Simulation summary

DFT (PBEsol) run on Ge2Nb2SiTi3Zr (space group Amm2), -1.2% biaxial strain in the (010) plane finished: electronic DOS in a window of about ±0.2 eV centered on the Fermi energy = 0.367 states/eV per atom, total energy per atom referenced to zero strain = 4.652 meV per atom, ⟨σ_∥⟩ (tension positive) = -3.786 GPa
DFT (PBEsol) run on ordered Hf0.5Ti2.5Sn2 (space group P4/m), +1.5% biaxial strain in the (001) plane, other dimensions held finished: electronic DOS in a window of about ±0.2 eV centered on the Fermi energy = 0.946 states/eV per atom, total energy per atom referenced to zero strain = 7.134 meV per atom, ⟨σ_∥⟩ (tension positive) = 4.057 GPa
DFT (PBEsol) run on MnTe (space group P63/mmc), +1% biaxial strain in the (0001) plane (remark: doubtful) finished: electronic DOS in a window of about ±0.2 eV centered on the Fermi energy = 0.383 states/eV per atom
SG4 run on Pt8Zr (space group I4/mmm) finished: electronic DOS in a window of about ±0.2 eV centered on the Fermi energy = 0.909 states/eV per atom
DFT (PBEsol) run on Nb2AlC MAX phase (space group P63/mmc) finished: electronic DOS in a window of about ±0.2 eV centered on the Fermi energy = 0.396 states/eV per atom
HSE06 hybrid DFT run on Au2Ga4Sc3 (space group C2/m) finished: electronic DOS in a window of about ±0.2 eV centered on the Fermi energy = 0.361 states/eV per atom
DFT-LDA run on Ba2CaNbS6 (space group C2/m), at 4 GPa finished: electronic DOS in a window of about ±0.2 eV centered on the Fermi energy = 0.557 states/eV per atom
DFT (PBEsol) run on Ag2AuCu5 (space group Amm2), at 15 GPa finished: electronic DOS in a window of about ±0.2 eV centered on the Fermi energy = 0.271 states/eV per atom
OFR2 run on Al2C2Cr3Mo (space group P3m1), +1% biaxial strain in the (10-10) plane finished: electronic DOS in a window of about ±0.2 eV centered on the Fermi energy = 0.764 states/eV per atom
DFT-LDA run on CaCoNiSi2 (space group I-4m2), on the lattice of CaCoNiGe2 finished: electronic DOS in a window of about ±0.2 eV centered on the Fermi energy = 0.765 states/eV per atom, highest spin moment of any atom = 0.000 μB
WC run on CaCu4In (space group F-43m), at 6 GPa finished: electronic DOS in a window of about ±0.2 eV centered on the Fermi energy = 0.457 states/eV per atom
AM05 run on yuanjiangite (AuSn), +2% biaxial strain in the (0001) plane, other dimensions held finished: electronic DOS in a window of about ±0.2 eV centered on the Fermi energy = 0.342 states/eV per atom, ⟨v_F⟩ = 11.49 10⁵ m/s, total energy per atom referenced to zero strain = 10.77 meV per atom, ⟨σ_∥⟩ (tension positive) = 3.468 GPa
HSE06 hybrid DFT run on AlCo2Sn2 (space group P-3m1) finished: electronic DOS in a window of about ±0.2 eV centered on the Fermi energy = 0.245 states/eV per atom
r2SCAN meta-GGA run on TiW8 (space group I4/mmm) finished: electronic DOS in a window of about ±0.2 eV centered on the Fermi energy = 0.320 states/eV per atom
HSE06 hybrid DFT run on Cu2Ni5Ti (space group I4/mmm), -0.8% biaxial strain in the (001) plane finished: electronic DOS in a window of about ±0.2 eV centered on the Fermi energy = 0.256 states/eV per atom, total energy per atom referenced to zero strain = 0.798 meV per atom, ⟨σ_∥⟩ (tension positive) = -1.374 GPa
OFR2 run on Co2MgSi2Zn3 (space group P3m1), on the lattice of MgRh2Zn3Si2 finished: electronic DOS in a window of about ±0.2 eV centered on the Fermi energy = 0.368 states/eV per atom